crystal & space group & system & theory & theoretical E$_{gap}$ [eV] \\
\hline
LaIrAl$_{3}$ & - & (100)-oriented slab, approximately 9 Å thick, with Ga on the outermost Al sites & DFT-HSE06 & 0.00 \\
Ag$_{2}$TcBr$_{6}$ & R$\bar{3}$, No. 148 & 2D slab, 1 monolayer & rVV10 & 0.00 \\